First-principles data

Crystal & Case & Method & Remark & Result \\
\hline
amorphous SiO$_2$/amorphous InGaZnO$_4$ heterostructure & Ga atom (bonded to 4 O at 1.81 to 1.91 Å; 3.8 Å from the defect's centre; 2.8 Å into the amorphous InGaZnO4 from the interface) at interstitial O (charge +2; 6.2 Å into the amorphous InGaZnO4 from the interface) in a stack & r2SCAN ΔSCF on HSE06 geometries & atoms' shifts narrowly missed their lab check; one small model of the interface; includes a wider rearrangement of the stack; an unsure alignment; atoms move off their sites & core-level Ga 2p binding-energy shift (relative to the mean line inside the amorphous InGaZnO4 without the defect) 0.24 eV \\
amorphous In-Ga oxide (In:Ga = 1:2) & metal with a share of the trapped electrons at an O vacancy (charge 0) & HSE06 ΔSCF on r2SCAN geometries & not checked against measurements; a learned potential made the glass; some sites may ionize in a larger cell; some sites include a lasting rearrangement of the glass & core-level Ga 2p binding-energy shift (relative to its element's mean in the defect-free film, mean over 38 sites where that is Ga) -0.40 eV; core-level Ga 2p binding-energy shift (relative to its element's mean in the defect-free film, lowest of 38 sites where that is Ga) -1.20 eV; core-level Ga 2p binding-energy shift (relative to its element's mean in the defect-free film, highest of 38 sites where that is Ga) 0.16 eV; scatter (1σ) of the core-level Ga 2p binding-energy shift (over 38 sites where that is Ga) 0.28 eV; core-level Ga 2p binding-energy shift (relative to its element's mean in the defect-free film, mean over the 32 sites where it's bonded to 3 O) -0.40 eV; core-level Ga 2p binding-energy shift (relative to its element's mean in the defect-free film, mean over the 6 sites where it's bonded to 4 O) -0.41 eV \\
amorphous Ga-Zn oxide (Ga:Zn = 2:1) & Ga atom (neighbours O at 1.83, 1.85, 1.87 and 1.88 Å; nearest metal Ga at 2.87 Å; 3.97 Å from the defect) at interstitial H (charge +1; as a hydroxyl; nearest metals Ga at 2.3 Å, Ga at 2.4 Å, Ga at 2.6 Å, Zn at 2.6 Å and Zn at 3.0 Å) & HSE06 ΔSCF on r2SCAN geometries & not checked against measurements; a learned potential made the glass; without the cell's charged background, about 0.2 eV higher per unit of positive charge & core-level Ga 2p binding-energy shift (relative to its element's mean in the defect-free film) 0.06 eV \\
amorphous In-Ga-O with In:Ga = 1:5 & Ga atom (with a share of the trapped electrons; neighbours O at 1.89, 1.92 and 1.92 Å; H at 2.13 Å; nearest metal Ga at 2.39 Å; 1.44 Å from the defect) at an O vacancy holding one H (charge -1; as H on metal; the missing O was bonded to 1 In and 2 Ga; nearest metals Ga at 1.4 Å, Ga at 1.6 Å, In at 2.4 Å, Ga at 2.9 Å and Ga at 3.4 Å) & r2SCAN ΔSCF & not checked against measurements; a learned potential made the glass; metals trap two of the electrons, and in HSE06 such forms are almost never as stable as charge +1; without the cell's charged background, about 0.2 eV higher per unit of positive charge & core-level Ga 2p binding-energy shift (relative to its element's mean in the defect-free film) -0.60 eV \\